CsNb(PO4)2 (C2/m) was studied in r²SCAN, where its m_h* (∥ b) equals 2.3 m₀, its m*_h (7° off [10−1]) equals 14 m₀ and its m*_h (8° off [101]) equals 21 m₀.
AgMnF4·4H2O (No. 11) was studied in r²SCAN+U+rVV10, where its m_h* (∥ b) equals 1.5 m₀.
Within r²SCAN, RaSr5O6 (No. 12) is found to have an effective hole mass m_h parallel to [10−1] of 0.41 m₀ and an effective hole mass m_h parallel to [101] of 16 m₀.
ordered AlSb0.5P0.5 (No. 122) was studied in r²SCAN+rVV10, where its m_h* (ab plane) equals 0.66 m₀ and its hole effective mass along the c axis equals 0.49 m₀.
Within r²SCAN+U, NaMn2Mo2O10H3 (No. 12) is found to have a m_h* (∥ b) of 1.8 m₀ and a hole effective mass at 6 degrees from the direction perpendicular to the bc plane of 28 m₀.
Within r²SCAN, SrYCuSe3 (No. 62) is found to have a m_h* (∥ b) of 0.49 m₀, a hole effective mass along a of 1.1 m₀ and a hole effective mass along the c axis of 2.3 m₀.
Cs5TaS4Br2 (No. 38) was studied in r²SCAN+rVV10, where its hole effective mass along a equals 1.5 m₀ and its hole effective mass along the c axis equals 44 m₀.
Within r²SCAN, A-type Ho2O3 is found to have a m_h* (ab plane) of 1.7 m₀ and a hole effective mass along the c axis of 0.69 m₀.
zircon-type TbAsO4 was studied in r²SCAN, where its m_h* (ab plane) equals 2.5 m₀ and its hole effective mass along the c axis equals 6.0 m₀.
NaGa(SeO3)2 (No. 62) was studied in r²SCAN, where its hole effective mass along a equals 1.0 m₀, its hole effective mass along the c axis equals 5.6 m₀ and its m_h* (∥ b) equals 10 m₀.
Within r²SCAN+rVV10, CsRbTlCl3 (P21/m) is found to have a m_h* (∥ b) of 6.3 m₀, a valence-band hole effective mass at an angle of 21° to a of 12 m₀ and a m*_h (3° off [101]) of 26 m₀.
Within r²SCAN+rVV10, C5H8CuO5 (No. 14) is found to have a m_h* (∥ b) of 31 m₀.
Ba5V5O14 (No. 12) was studied in r²SCAN+U, where its hole effective mass along a equals 1.4 m₀, its m_h* (∥ b) equals 2.3 m₀ and its hole effective mass along the c axis equals 40 m₀.
Within r²SCAN+rVV10, ordered Rb0.8K0.2Br (No. 71) is found to have a hole effective mass along a of 3.3 m₀, a m_h* (∥ b) of 3.4 m₀ and a hole effective mass along the c axis of 4.0 m₀.
Within r²SCAN, SrCdF4 (No. 88) is found to have a m_h* (ab plane) of 3.7 m₀ and a hole effective mass along the c axis of 4.8 m₀.
Within r²SCAN, Hf2Pt2AlSb (No. 122) is found to have a m_h* (ab plane) of 1.0 m₀ and a hole effective mass along the c axis of 1.1 m₀.